First-principles data

Crystal, Space group, Case, Functional, Result, measured
dhcp Pd, P63/mmc, uniaxial strain ∥ [11-20]: +0.8%, HSE12s, calculated band gap 0.00 eV, "unstrained Pd (phase not stated): band gap = 0 eV (a metal, no gap)"
MgCdHg2Te4, P-42m, -, HISS, hole mass (harmonic mean over directions) 0.212 m_e; energy of mixing from MgCd3Te4 and MgHg3Te4 in the P-43m structure 1.459 meV/atom, -